Calculations on the gas-phase ion-pair formation e⁻ + Al(EtCp) → Al⁺ + EtCp⁻ + e⁻ with ωB97M-V//ωB97X-D3(BJ) (remark: not checked against measurements) yield a thermochemical threshold energy at 0 K of 8.01 eV.
Calculations on the gas-phase DEA pathway from SiCl(NCO) to the fragment anion NCO⁻ and its neutral counterpart SiCl with CCSD(T)//ωB97X-D3(BJ) (remark: not checked against measurements) yield a thermochemical threshold energy at 0 K of 1.14 eV.
Calculations on the gas-phase dissociative ionization e⁻ + Zr(NEt2) → Zr⁺ + NEt2 + 2 e⁻ with CCSD(T)//ωB97X-D3(BJ) (remark: not checked against measurements; a ground state's spin is unsure; an atom's spin-orbit lowering may be too small) yield a thermochemical threshold energy at 0 K of 10.23 eV.
With CCSD(T)//ωB97X-D3(BJ), we obtain for dissociative ionization of gaseous RhCl(CO) to RhCl⁺ + CO + 2e⁻ by electron impact (remark: not checked against measurements; a ground state's spin is unsure) a thermochemical threshold energy at 0 K of 10.90 eV.
With B2GP-PLYP-D3(BJ)//ωB97X-D3(BJ), we obtain for the gas-phase dissociative electron attachment e⁻ + SbCl2(SMe) → SbCl2⁻ + SMe (remark: not checked against measurements; a ground state's spin is unsure) a thermochemical threshold energy at 0 K of 0.71 eV.
Calculations on the gas-phase ion-pair formation e⁻ + InCl2(OSiMe3) → InCl2⁻ + OSiMe3⁺ (rearranged) + e⁻ with B2GP-PLYP-D3(BJ)//ωB97X-D3(BJ) (remark: not checked against measurements) yield a thermochemical threshold energy at 0 K of 6.34 eV.
Calculations on the gas-phase dissociative ionization e⁻ + HfCl(OH)2 → HfCl(OH)⁺ + OH + 2 e⁻ with ωB97M-V//ωB97X-D3(BJ) (remark: not checked against measurements) yield a thermochemical threshold energy at 0 K of 12.62 eV.
Calculations on the gas-phase ion-pair formation e⁻ + Al(O)Me → AlMe⁺ + O⁻ + e⁻ with CCSD(T)//ωB97X-D3(BJ) (remark: not checked against measurements) yield a thermochemical threshold energy at 0 K of 11.66 eV.
With r2SCAN-D4//ωB97X-D3(BJ), we obtain for the gas-phase ion-pair dissociation e⁻ + CrO2Cl(NH2) → CrOCl(NH2)⁺ + O⁻ + e⁻ (remark: not checked against measurements; the double hybrid and the other functionals disagree) a thermochemical threshold energy at 0 K of 12.45 eV.
Calculations on the gas-phase dissociative electron attachment e⁻ + GaMe(OSiH3) → Ga(OSiH3) + CH3⁻ with ωB97M-V//ωB97X-D3(BJ) (remark: not checked against measurements) yield a thermochemical threshold energy at 0 K of 0.69 eV.
With ωB97M-V//ωB97X-D3(BJ), we obtain for the gas-phase ion-pair formation e⁻ + GeF4(NCMe) → GeF4⁻ + MeCN⁺ + e⁻ (NCMe: acetonitrile) (remark: not checked against measurements) a thermochemical threshold energy at 0 K of 10.69 eV.
Calculations on gas-phase negative ion formation via e⁻ + CHF2CN → CHFCN + F⁻ (parent molecule: difluoroacetonitrile) with ωB97M-V//ωB97X-D3(BJ) (remark: not checked against measurements) yield a thermochemical threshold energy at 0 K of 1.21 eV.
With ωB97M-V//ωB97X-D3(BJ), we obtain for the gas-phase dissociative electron attachment e⁻ + SnMe3(dmae) → SnMe3⁻ + dmae (dmae: 2-dimethylaminoethoxo) (remark: not checked against measurements) a thermochemical threshold energy at 0 K of 2.06 eV.
With B2GP-PLYP-D3(BJ)//ωB97X-D3(BJ), we obtain for the reaction S(NH2)2(g) + e⁻ → H2NS(g) + NH2⁺(g) + 2e⁻ (remark: not checked against measurements) a thermochemical threshold energy at 0 K of 13.50 eV.
Calculations on the gas-phase ion-pair formation e⁻ + AlH2(NiPr2) → AlH2⁻ + NiPr2⁺ (rearranged) + e⁻ with ωB97M-V//ωB97X-D3(BJ) (remark: not checked against measurements) yield a thermochemical threshold energy at 0 K of 8.03 eV.
With B2GP-PLYP-D3(BJ)//ωB97X-D3(BJ), we obtain for the gas-phase ion-pair formation e⁻ + Rh(EtCp)(C2H4)2 → Rh(C2H4)2⁺ + EtCp⁻ + e⁻ (remark: not checked against measurements; a ground state's spin is unsure) a thermochemical threshold energy at 0 K of 8.99 eV.
Calculations on the gas-phase dissociative electron attachment e⁻ + CdMe2 → CdMe + CH3⁻ with CCSD(T)//ωB97X-D3(BJ) (remark: not checked against measurements) yield a thermochemical threshold energy at 0 K of 2.62 eV.
With r2SCAN-D4//ωB97X-D3(BJ), we obtain for the gas-phase dissociative electron attachment e⁻ + Ge2 → Ge⁻ + Ge (parent molecule: digermanium) (remark: not checked against measurements; an atom's spin-orbit lowering may be too small) a thermochemical threshold energy at 0 K of 1.52 eV.
With r2SCAN-D4//ωB97X-D3(BJ), we obtain for the gas-phase dissociative electron attachment e⁻ + GeHFCl2 → GeFCl2⁻ + H (remark: not checked against measurements) a thermochemical threshold energy at 0 K of -0.45 eV.
With B2GP-PLYP-D3(BJ)//ωB97X-D3(BJ), we obtain for the gas-phase dissociative ionization e⁻ + SnMe2(OMe)2 → SnMe(OMe)2⁺ + CH3 + 2 e⁻ (remark: not checked against measurements) a thermochemical threshold energy at 0 K of 9.77 eV.
Calculations on the gas-phase dissociative ionization e⁻ + NiCl2(OMe2) → NiCl2⁺ + Me2O + 2 e⁻ with ωB97M-V//ωB97X-D3(BJ) (remark: not checked against measurements; a ground state's spin is unsure; spin-contaminated) yield a thermochemical threshold energy at 0 K of 12.29 eV.
With PBE0-D3(BJ)//ωB97X-D3(BJ), we obtain for the ionizing collision of an electron with a free MoOFCl molecule producing MoFCl + O⁺ + 2e (remark: not checked against measurements) a thermochemical threshold energy at 0 K of 20.34 eV.
With r2SCAN-D4//ωB97X-D3(BJ), we obtain for dissociative electron attachment to gas-phase CH3CHFCH3 producing CH3CHF⁻ and CH3 (parent molecule: 2-fluoropropane) (remark: not checked against measurements) a thermochemical threshold energy at 0 K of 3.64 eV.
Calculations on gas-phase negative ion formation via e⁻ + CrCl3 → CrCl2 + Cl⁻ with B2GP-PLYP-D3(BJ)//ωB97X-D3(BJ) (remark: not checked against measurements) yield a thermochemical threshold energy at 0 K of -0.64 eV.
Calculations on the gas-phase dissociative electron attachment e⁻ + InH3(NMe3) → InH2(NMe3)⁻ + H with ωB97M-V//ωB97X-D3(BJ) (remark: not checked against measurements) yield a thermochemical threshold energy at 0 K of 2.33 eV.
With CCSD(T)//ωB97X-D3(BJ), we obtain for the gas-phase electron-impact dissociative ionization e + SbF4 → SbF3⁺ + F + 2e (remark: not checked against measurements) a thermochemical threshold energy at 0 K of 13.64 eV.
Calculations on the gas-phase dissociative electron attachment e⁻ + SiFBrI2 → SiFBrI⁻ + I with ωB97M-V//ωB97X-D3(BJ) (remark: not checked against measurements) yield a thermochemical threshold energy at 0 K of -0.14 eV.
Calculations on the gas-phase electron-impact dissociative ionization e + S(O)H2 → H2S⁺ + O + 2e with PBE0-D3(BJ)//ωB97X-D3(BJ) (remark: not checked against measurements) yield a thermochemical threshold energy at 0 K of 13.10 eV.
With r2SCAN-D4//ωB97X-D3(BJ), we obtain for the gas-phase dissociative ionization e⁻ + SeMe(SiH3) → SeMe⁺ + SiH3 + 2 e⁻ (remark: not checked against measurements) a thermochemical threshold energy at 0 K of 11.80 eV.
Calculations on the gas-phase dissociative ionization e⁻ + WI2 → WI + I⁺ + 2 e⁻ with PBE0-D3(BJ)//ωB97X-D3(BJ) (remark: not checked against measurements; includes a large, rough spin-orbit shift) yield a thermochemical threshold energy at 0 K of 13.55 eV.
Calculations on the gas-phase dissociative ionization e⁻ + SnOBr → SnBr + O⁺ + 2 e⁻ with CCSD(T)//ωB97X-D3(BJ) (remark: not checked against measurements) yield a thermochemical threshold energy at 0 K of 16.83 eV.
Calculations on the gas-phase dissociative electron attachment e⁻ + Rh(acac)(chd) → Rh(acac)⁻ + chd (acac: acetylacetonato, chd: 1,3-cyclohexadiene) with ωB97M-V//ωB97X-D3(BJ) (remark: not checked against measurements; a ground state's spin is unsure; spin-contaminated) yield a thermochemical threshold energy at 0 K of 2.41 eV.